We ran PET-OMat-S (machine-learned potential) on PtCuSn$_{2}$ (P$\bar{3}$m1, No. 164) and found that its elastic modulus C$_{44}$ is 38.00 GPa, its Hill-averaged Poisson ratio is 0.391, its v$_{L}$ (polycrystal) is 3.550 km s⁻¹, its transverse acoustic velocity v$_{T}$ in polycrystalline form is 1.500 km s⁻¹ and its θ$_{D}$ from elastic constants is 185.7 K. We ran GGA-PBEsol on MnFe$_{2}$CoNi$_{8}$ (Pmm2, No. 25) ((010)-plane biaxial strain: -0.8%) and found that its DOS near E$_{F}$ (about ±0.4 eV) is 0.844 states/eV per atom, its spin polarization near E$_{F}$ is -35.47 % and its largest atomic spin magnetic moment is 3.131 μ_B. We ran GGA-PBE on Y$_{6}$V$_{6}$P$_{17}$ (Fmm2, No. 42) and found that its largest atomic spin magnetic moment is 1.690 μ_B. We ran PET-OMAD-S (machine-learned potential) on ordered Ta$_{0.4}$Nb$_{0.6}$C (Immm, No. 71) (+1.5% [100] uniaxial strain) and found that its strain-induced change in total energy is 2.406 meV/atom and its stress along the uniaxial loading direction (positive for tension) is 4.677 GPa. When SrHfSb2Se2 (P4mm) (on the lattice of SrHfSb2Te2) is calculated with HSEsol, the computed energy band gap is 0.00 eV. When MgSn$_{3}$O$_{4}$ (Pm, No. 6) (under an applied pressure of 2 GPa) is calculated with r²SCAN, the computed energy band gap is 1.06 eV. When HfZrTi$_{2}$O$_{8}$ (Cmm2, No. 35) (+0.5% [100] uniaxial strain) is calculated with r²SCAN, the lowest zone-centre optic mode frequency (negative when imaginary) is 17.42 cm⁻¹. When Ti$_{2}$NbN$_{3}$ (I4/mmm, No. 139) ((001)-plane biaxial strain: +2.4%, cell clamped out of plane) is calculated with optB88-vdW, the DOS near E$_{F}$ (about ±0.2 eV) is 0.463 states/eV per atom.